Computed values

r2SCAN+rVV10 gives the band of the O-H stretch of weakly hydrogen-bonded OH bonded to Si (the highest in wavenumber of 3 such; one mode per cell) at the reacting site after the step Hf-O-H* + HfCl4 → Hf-O-HfCl3* + HCl (earlier: HfCl4 binds at O-H and loses Cl as HCl, then H2O replaces the grafted group's Cl with OH, releasing HCl (three times)) on hydroxylated α-cristobalite SiO₂(101) (single silanols, 4.9 OH/nm²) (1.6 nm² cell) (remark: not checked against measurements; the product may have lower forms) an infrared intensity I⊥ (per cell, field perpendicular to the surface plane) of 12 km/mol.
r2SCAN+rVV10 predicts that the band of the skeletal bend at CH bonded to two C and Hf (the 2nd highest in wavenumber of 3 such; 2 modes per cell) at the reacting site after the step Si-H* + Hf(MeCp)2Me(OMe) → Si-Hf(MeCp)2(OMe)* + CH4 on Si(100)-(2×1), with one H on each dimer atom (1.2 nm² cell) (remark: not checked against measurements; the product may have lower forms) has an infrared intensity I⊥ (per cell, field perpendicular to the surface plane) of 0.1 km/mol.
r2SCAN+rVV10 gives the band of the bend of OH bonded to two Hf (the higher in wavenumber of 2 such; 2 modes per cell) at the reacting site before the step O-H* + SiH3(NSi2H6) → O-SiH3* + disilazane on hydroxylated m-HfO₂(1̄11) surface (OH coverage: 2.3 nm⁻² terminal, 2.3 nm⁻² bridging) (1.3 nm² cell) (remark: not checked against measurements) an infrared intensity I⊥ (per cell, field perpendicular to the surface plane) of 2.0 km/mol.
r2SCAN+rVV10 predicts that the band of the antisymmetric Mo-O stretch of O bonded to three Mo (the higher in wavenumber of 2 such; 8 modes per cell) on Mo(110), with half a layer of O in threefold hollows (2×1) (1.1 nm² cell) (remark: not checked against measurements) has an infrared intensity I⊥ (per cell, field perpendicular to the surface plane) of 0.9 km/mol.
GGA-PBEsol predicts that the band of the Ga-N stretch of N bonded to three Ga and Hf (mixed with the symmetric Hf-N stretch of N bonded to three Ga and Hf; the higher in wavenumber of 2 such; one mode per cell) at the reacting site after the step HfCl4 → HfCl3* + Cl* on bare GaN(10-10) (1.0 nm² cell) (remark: not checked against measurements; the product may have lower forms; rough, from few k-points) has an integrated IR absorption intensity per cell, summed over both in-plane polarisations of 29 km/mol.
r2SCAN+rVV10 predicts that the band of the Al-N stretch of NH3 bonded to Al (mixed with the motion of the slab's own bonds; wag of NH2 bonded to Al; 5 modes per cell) on AlN(0001) with Al on-top site coverages θ(NH₂) = 0.75 and θ(NH₃) = 0.25 (1.0 nm² cell) (remark: not checked against measurements; the slab has an unscreened polarization field) has an infrared intensity I⊥ (per cell, field perpendicular to the surface plane) of 4.3 km/mol.
rev-vdW-DF2 predicts that the band of the bend of OH bonded to three La (the 3rd highest in wavenumber of 3 such; 2 modes per cell) at the reacting site after the step O-HfCl3* + H2O → O-HfCl2(OH)* + HCl (earlier: HfCl4 binds at O-H and loses Cl as HCl) on La₂O₃(0001) (hexagonal, hydroxylated, 10.0 OH/nm²) (1.2 nm² cell) (remark: not checked against measurements; one of several forms of this termination; the product may have lower forms; less sure, as it couples to atoms that were held) has an infrared intensity I⊥ (per cell, field perpendicular to the surface plane) of 6.6 km/mol.
rev-vdW-DF2 predicts that the band of the antisymmetric Si-C stretch of CH3 bonded to Si (mixed with the rock of CH3 bonded to Si; the lower in wavenumber of 2 such; one mode per cell) at the reacting site after the step N-H* + SiMe3(NMe2) → N-SiMe2(NMe2)* + CH4 on β-Si₃N₄(0001) with NH₂ and NH coverages of 6.0 and 6.0 nm⁻² (1.5 nm² cell) (remark: not checked against measurements; the product may have lower forms) has an infrared intensity I⊥ (per cell, field perpendicular to the surface plane) of 0.1 km/mol.